Calculated properties

Task: estimate the rev-vdW-DF2 result for the band of the symmetric C-H stretch of CH3 bonded to Ga (one mode per cell) at the reacting site after the step GaMe3 → GaMe2* + Me* on clean Mo(110) (1.1 nm² supercell) (remark: the product may have lower forms).
Answer: mean length of the stretching bonds 1.101 Å

Task: estimate the r2SCAN+rVV10 result for the band of the Co-Mo stretch of Mo bonded to two Cl, four Co and O (mixed with the motion of the slab's own bonds; symmetric Co-O stretch of O bonded to two Co and Mo; one mode per cell) at the reacting site after the step MoO2Cl2 → MoOCl2* + O* on bare Co(0001) (0.8 nm² cell) (remark: the product may have lower forms).
Answer: mean length of the stretching bonds 2.243 Å and Cartesian force constant between the bond's two atoms (along the bond) 8.2 eV/Å²